formula & space group & system & theory & binding energy of a single interstitial Na atom [eV] & insertion voltage V$_{ins}$ (one Na atom added) [V] & relaxation volume of one Na interstitial [Å^3] & ΔM$_{tot}$ of the cell on adding one Na atom [μ_B] \\
\hline
NaLa$_{2}$SbO$_{6}$ & P2$_{1}$/c & native Na interstitial & r2SCAN & -1.98 & -1.98 & 30.6 & 0.00 \\